Computed values

| Formula | Symmetry | Case | Theory | Remark | Result |
|---|---|---|---|---|---|
| L10 ZnPt | - | - | WC | - | average DOS within approximately ±0.2 eV of the Fermi level 0.222 states/eV per atom; Fermi-surface average of v_F 10.99 10⁵ m/s |
| La2Cr2O3Te2 | I4/mmm | - | GGA-PBEsol | not the ground state | average DOS within approximately ±0.2 eV of the Fermi level 0.540 states/eV per atom; spin polarization around the Fermi energy 15.80 %; shear modulus (VRH average) 34.20 GPa; modulus of elasticity (Hill average) 85.76 GPa; c11 103.7 GPa; c12 37.03 GPa |
| CsCl-type RhIn | Pm-3m | - | OFR2 | - | average DOS within approximately ±0.2 eV of the Fermi level 0.616 states/eV per atom; Fermi-surface average of v_F 3.987 10⁵ m/s |
| ScTi5 | P-62m | - | r²SCAN | - | average DOS within approximately ±0.2 eV of the Fermi level 0.897 states/eV per atom; intraband plasma frequency ω_p (isotropic average) 3.035 eV; Drude plasma frequency for light polarized in the basal plane 3.219 eV; free-carrier plasma energy in the c direction 2.628 eV; direction-averaged ρλ 16.04 10⁻¹⁶ Ω m²; ρ_0λ within the basal plane 15.52 10⁻¹⁶ Ω m² |
| Nb4Mo | I4/m | biaxially strained by +1% in the (001) plane | OFR2 | - | average DOS within approximately ±0.2 eV of the Fermi level 1.107 states/eV per atom; elastic strain energy 2.190 meV/atom; average in-plane stress (tensile positive) 2.644 GPa |
| Mg2Cu6B | Fm-3m | - | r²SCAN | - | average DOS within approximately ±0.2 eV of the Fermi level 0.249 states/eV per atom |
| ZrHgTe2 | R-3m | - | r²SCAN | - | average DOS within approximately ±0.2 eV of the Fermi level 0.160 states/eV per atom; Fermi-surface average of v_F 3.781 10⁵ m/s |
| Sc2AgAl | P4/mmm | - | HSE | - | average DOS within approximately ±0.2 eV of the Fermi level 0.464 states/eV per atom; Fermi-surface average of v_F 4.981 10⁵ m/s |
| Ni2PdSn | P6_3/mmc | - | BEEF-vdW | - | average DOS within approximately ±0.2 eV of the Fermi level 0.679 states/eV per atom |
| SrCaSc2As2O2 | Pm | - | rVV10 | - | average DOS within approximately ±0.2 eV of the Fermi level 0.032 states/eV per atom |
| TiRh3In2 | P4/mmm | - | GGA-PBEsol | - | average DOS within approximately ±0.2 eV of the Fermi level 0.498 states/eV per atom; shear modulus (VRH average) 62.65 GPa; modulus of elasticity (Hill average) 168.5 GPa; c11 264.2 GPa; c12 126.0 GPa; c13 160.6 GPa |
| NbMoPd | P4/nmm | biaxially strained by +1% in the (001) plane | LAK | - | average DOS within approximately ±0.2 eV of the Fermi level 0.610 states/eV per atom |